DFT results

Q: What does PBE+U give for BaPbTiSnO6 (space group F-43m) (remark: doubtful: the cell and its end members may not have kept one structure)?
A: The enthalpy of mixing ΔH_mix from the Fm-3m end members Ba2TiSnO6 and Pb2TiSnO6 is -0.761 meV/atom.